Simulation summary

According to DFT (r2SCAN), Li on In's site in ZnInGaO4 (R3m) (ordered model, charge -2) (remark: rough, as an atom is too loosely held to be harmonic) has a k_stretch(Li–O) for the 3 nearest O atoms of -0.6 eV/Å² and a bond-stretching force constant k between Li and its 4th through 6th closest O atoms of -0.7 eV/Å².